First-principles data

| crystal | symmetry | case | theory | remark | E_f [eV] |
|---|---|---|---|---|---|
| half-Heusler LuPtBi | F-43m | neutral Lu vacancy, 24-atom cell, from the pure elements | PET-MAD-S 1.6 (machine-learned potential) | - | 3.68 |
| NbSSe | Pm | neutral hydrogen at an interstitial site (H_{i}), 36-atom cell, from the pure elements | optB88-vdW | doubtful: it includes the strain energy of another functional's geometry | -0.47 |